Calculated properties

Task: estimate the PBE+U result for trirutile CrLi₂F₆.
Answer: a 4.658 Å and lattice constant c 9.009 Å

Q: What does DFT-PBE give for CuSb2Au [Cmmm]?
A: The V/N is 22.5 A^3/atom.

Q: What does DFT (LDA) give for a 2D slab of ordered InTe₀.₅Se₀.₂₅S₀.₂₅ (remark: doubtful)?
A: The electron affinity (EA) is 4.53 eV.

Q: What does DFT-PBE give for NiPdCo₆ [Pm] (remark: doubtful: it includes the strain energy of another functional's geometry)?
A: The formation energy is 0.08 eV/atom.

Q: What does SevenNet-l3i5 (machine-learned potential) give for Ni₈As₆BiSb [Fmm2] (uniaxially strained by -1.5% along [001])?
A: The energy difference ΔE with respect to the unstrained lattice is 0.801 meV atom⁻¹ and the uniaxial stress (tension positive) is -1.105 GPa.

Task: estimate the DFT-r2SCAN result for ordered Zr₀.₅Hf₀.₅MoSi₂ [Pmm2].
Answer: V/N 16.4 A^3/atom

Q: What does LDA (VWN) give for Bi2Te3-type diindium tritelluride?
A: The density of states N(E) averaged over approximately EF ± 0.2 eV is 0.316 states/eV per atom.

Task: estimate the SevenNet-0 (machine-learned potential) result for AlScIn₂O₄ [P3̄m1].
Answer: elastic constant C44 15.01 GPa, VRH Poisson's ratio 0.339, speed of sound (longitudinal, polycrystalline) 5.106 km/s, speed of sound (shear waves, polycrystal) 2.521 km/s and Debye temperature derived from elastic moduli 350.9 K

Q: What does DFT-PBE give for Co₉PtFeMn [P3m1] (-1% biaxial strain parallel to (0001))?
A: The total magnetic moment per atom is 1.71 Bohr magnetons per atom.

Task: estimate the vdW-DF2 result for Zn₃Sb₂O₈ [C2/c] (remark: doubtful: it includes the strain energy of another functional's geometry).
Answer: formation energy -1.32 eV/atom

Q: What does rev-vdW-DF2 give for WNbTe₄ [P6̄m2]?
A: The a is 3.601 Å, the lattice constant c is 13.89 Å, the crystallographic density Dx is 8.380 g/cc, the average nearest-neighbor distance is 2.770 Å, the distance from niobium to the closest atom in its first coordination shell is 2.793 Å and the maximum distance from Nb to its first-shell neighbors is 2.793 Å.

Q: What does GFN1-xTB (tight binding) give for ordered Ge₀.₆Si₀.₄ [R3̄m]?
A: The theoretical lowest direct bandgap is 0.537 eV.

Task: estimate the PET-MAD-S 1.6 (machine-learned potential) result for NbRe3S4Te4 [R3m].
Answer: elastic constant C44 20.42 GPa, VRH Poisson's ratio 0.321, speed of sound (longitudinal, polycrystalline) 3.480 km/s, speed of sound (shear waves, polycrystal) 1.788 km/s and Debye temperature derived from elastic moduli 212.3 K

Q: What does DFT-PBE give for Pt₃TiSi₄ [Pm]?
A: The a is 5.585 Å, the lattice parameter b is 3.573 Å, the lattice constant c is 6.219 Å, the crystallographic density Dx is 9.973 g/cc, the average nearest-neighbor distance is 2.464 Å and the conventional-cell β is 90.12 degrees.

Q: What does DFT-PBEsol give for HfFe₂CaO₆ [R32]?
A: The V/N is 10.2 A^3/atom.

Q: What does DFT-PBEsol give for Co₂RuSi₆ [Immm]?
A: The density of states N(E) averaged over approximately EF ± 0.2 eV is 0.464 states/eV per atom.